First-principles data

compound, symmetry, system, theory, remark, result
diamond cubic Si, Fd-3m, "Bi on Si's site next to interstitial N, charge +1, Cs symmetry, local vibrational mode: the highest of 3", r2SCAN, -, wave number within the harmonic approximation 950 cm⁻¹; harmonic frequency calculated in the 64-atom host supercell with one k-point 964 cm⁻¹; harmonic vibrational frequency with the defect's ¹⁴N replaced by ¹⁵N 925 cm⁻¹
amorphous SiO2 with a surface OH density of 4.1 nm⁻², -, "band of the rock of CH3 bonded to N (mixed with the bend of OH bonded to Si; the 2nd highest in wavenumber of 4 such; one mode per cell) at the reacting site after the step O-H* + O-Hf(C5H5)(NMe2)2* → (O)2Hf(C5H5)(NMe2)* + HNMe2 (earlier: HfCp(NMe2)3 binds at O-H and loses NMe2 as HNMe2), 1.5 nm² cell", PBEsol, "such values missed their lab check in r2SCAN+rVV10; one small patch, and a learned potential made the glass; the product may have lower forms", wave number (harmonic) 1108 cm⁻¹
hydroxylated m-HfO2(-111) with 2.3 terminal and 2.3 bridging OH groups per nm², -, "band of the bend of OH bonded to Hf (one mode per cell) at the reacting site before the step O-H* + Hf(OMe)4 → O-Hf(OMe)3* + MeOH, 1.3 nm² cell", PBEsol, such values missed their lab check in r2SCAN+rVV10, wave number (harmonic) 689 cm⁻¹